Computed values

With rev-vdW-DF2//r2SCAN+rVV10, we obtain for the reaction H(surface) + HBr(g) → Br(surface) + H2(g) on H-terminated Ge(111) (one H per top Ge atom) with 7.2 H per nm² replaced by Br (cell area 1.25 nm²) (remark: r2SCAN+rVV10 missed its lab check on metals) a mean reaction energy between zero coverage and this coverage of -0.81 eV and an average ΔE of reaction over the coverage range from 4.8 per nm² to the present coverage of -0.69 eV.
With rev-vdW-DF2//r2SCAN+rVV10, we obtain for a neutral C atom on Si's site in clean Si(001)-2×1, calculated in a cell of four dimers (simulation cell of area 1.18 nm²) (remark: r2SCAN+rVV10 missed its lab check) a second-layer segregation energy relative to the ninth layer, negative if favourable of -0.19 eV.
Calculations on diffusion of the pair of substitutional S and a vacancy on Ni sites along the Σ5 (310)[001] symmetric tilt grain boundary in fluorite NiSi2 with DFT-PBEsol (remark: not checked against measurements; a path might leave an antisite behind; the defect's lowest form includes an antisite, and might come apart; a lower path may exist) yield a minimum migration barrier over directions, relative to the bulk value of 0.32 eV and a migration barrier in the easiest direction minus the bulk's, plus the segregation energy of -2.33 eV.
Calculations on Pca2₁ HfO2 with 6.25% Sc on cation sites, compensated by vacancies on 1.56% of O sites (biaxially strained (+2%) (001) film, single Hf30Sc2O63 SQS, coherent polarization reversal through the tetragonal structure) with DFT (LDA) (remark: not checked against measurements; the tetragonal structure is no minimum here, so the path may pass by others) yield a ferroelectric switching barrier of 57.1 meV per formula unit, an energy difference between the reversed and initial states at fixed dopant positions of 5.4 meV per formula unit and a P_sp (half the switching charge along c) of 47.5 μC cm⁻².
Calculations on a Ga atom (bonded to 4 O at 1.86 to 1.87 Å) in a-Ga-Zn-O (cation ratio Ga:Zn = 1:2) (quenched, defect-free, sample ID 3) with DFT-r2SCAN (remark: such values missed their lab check; a learned potential made the glass; the sign means little, as η is near 1) yield a ⁷¹Ga NMR quadrupolar coupling parameter C_Q of 10.4 MHz and an EFG asymmetry parameter η of 0.99.
With r2SCAN+rVV10//rev-vdW-DF2, we obtain for the gas–solid reaction WOF4(g) + 3 H2(g) -> W(s) + H2O(g) + 4 HF(g) (remark: this method missed its lab check, putting depositions too far uphill) an electronic reaction energy ΔE_r of 2.08 eV, a reaction free energy at 200 °C with each gas at 1 bar of 1.66 eV, a reaction free energy at 300 °C with each gas at 1 bar of 1.49 eV and a reaction free energy at 400 °C with each gas at 1 bar of 1.32 eV.
Calculations on RuO4/Si0.5Ge0.5(100)-p(2×2), bare surface, buckled dimers (molecularly adsorbed at 0.82 per nm²) with r2SCAN+rVV10 (remark: not fully relaxed; partly dissociated, with a bond stretched by over 18%; the gap nearly closes, so it's sensitive to the cell and method; one random arrangement of the alloy; at best metastable, as a reacted form is lower in r2SCAN+rVV10) yield a Bader net charge on the adsorbed molecule or its fragments of -3.16 e, a vacuum level shift upon adsorption of 0.53 eV and a modulus of the adsorbate's Hirshfeld-projected spin magnetic moment of 2.32 μ_B.
Calculations on an O atom (of a hydroxyl; neighbours Ga at 1.85 Å (which has 4 O), In at 2.11 Å (5 O); H at 1.020 Å; 1.02 Å from the defect) at interstitial H (charge +1; as a hydroxyl; nearest metals In at 2.4 Å, Ga at 2.5 Å, Ga at 2.6 Å, Ga at 2.8 Å and Ga at 3.0 Å) in amorphous In-Ga-Zn oxide (In:Ga:Zn = 1:4:1) (1 eV broadening, energy scale calibrated to ZnO's measured peak) with r2SCAN with a full core hole (remark: such values missed their lab check; a learned potential made the glass) yield an O K-edge absorption onset at a cross section of 0.25 Mb of 533.55 eV, a spectral centroid E_c of the oxygen K-edge absorption in the range 528 to 548 eV of 539.81 eV, an E_peak (O K-edge XAS, peak 1 of 3) of 536.5 eV, an absorption peak position E_peak at the O K edge (peak 2 of 3) of 539.8 eV and an energy of the 3rd of 3 absorption maxima at the oxygen K edge of 543.1 eV.